Calculated properties

3C-carborundum, Ru atom occupying a Si lattice site, 3C polytype, charge +1, spin 1/2, about D2d symmetry, nucleus: C with 4 Si at 1.88 to 1.89 Å, 3.63 Å from the atom with the most spin, mean of 4 alike by HSE => principal ¹³C hyperfine value (smallest in size) 1.40 MHz, principal ¹³C hyperfine value (middle in size) 1.40 MHz, principal ¹³C hyperfine value (largest in size) 3.84 MHz, core-polarization part of the isotropic ¹³C hyperfine coupling -0.47 MHz
cubic diamond (carbon), Ti at a substitutional site, charge +1, spin 1/2, about C1 symmetry, nucleus: C with 4 C at 1.53 to 1.55 Å, 3.63 Å from the atom with the most spin by HSE => principal ¹³C hyperfine value (smallest in size) 3.57 MHz, principal ¹³C hyperfine value (middle in size) 3.88 MHz, principal ¹³C hyperfine value (largest in size) 11.2 MHz, core-polarization part of the isotropic ¹³C hyperfine coupling -2.42 MHz